Computed values

## gaseous Fe(CO)4(PF3), name: tetracarbonyl(trifluorophosphine)iron
ωB97M-V//ωB97X-D3(BJ) results
remark: the ion is at best metastable
C(2p) character of the attached electron's orbital at the anion's equilibrium geometry: 33 %
Fe(3d) character of the attached electron's orbital at the anion's equilibrium geometry: 31 %
O(2p) character of the attached electron's orbital at the anion's equilibrium geometry: 19 %
C(2s) character of the attached electron's orbital at the anion's equilibrium geometry: 10 %
weight of the relaxed anion's excess-electron orbital outside the span of the occupied free-atom shells: 4 %
root-mean-square orbital radius r_rms of the excess electron (relaxed anion): 1.8 angstrom

## initially bare amorphous InGaZnO4, then modified (O replaced by 2 F: 0.9 per nm²), recoil ejection of InF from the surface, kick along the outward normal to the group InF as a whole with ligands that it shared with its neighbours, which has 3 In-O and 1 F-Ga bonds to the surface and whose In lies 1.10 Å below the highest atom, 1.16 nm² cell at 0 K
RPBE on r²SCAN geometries results
remark: not checked against measurements; a learned potential made the glass
unrelaxed removal energy of neutral InF (all atoms fixed): 5.65 eV

## α-Al2O3 (space group R-3c), Y on Al's site next to interstitial O, charge +1, C1 symmetry, local vibrational mode: the only one, mainly a stretch of O-O
r²SCAN results
remark: its lab check passed, but had no case like this
harmonic wavenumber ν̃: 1131 1/cm
harmonic LVM frequency with the defect's ¹⁶O replaced by ¹⁸O: 1101 1/cm
ω_harm (¹⁶O → ¹⁸O at an O 1.35 Å from the defect O): 1101 1/cm

## hexagonal lanthanum(III) oxide (space group No. 164), vacancy-aluminum pair (VO–AlLa), charge +2, at a 6-fold site of O, 4-fold site of O and a 4-fold site of O, C1 symmetry, local vibrational mode: the 4th highest of 4
r²SCAN results
squared amplitude of the normalised mass-weighted eigenvector on one O atom at a distance of 1.82 Å from the defect Al: 0.37
fraction of the mode's kinetic energy localized on the defect's Al atom: 0.26
proportion of the vibrational mode's kinetic energy carried by an O neighbour 1.81 Å away from the Al of the defect (greater share of 2 such neighbours): 0.08
fractional contribution to the mode's kinetic energy from the smaller contributor of 2 oxygen atoms 1.81 Å from the defect's aluminum: 0.08
squared amplitude of the normalised mass-weighted eigenvector on one O atom at a distance of 1.80 Å from the defect Al: 0.04
vibration angle of the defect's Al atom with respect to the c-axis: 37 degrees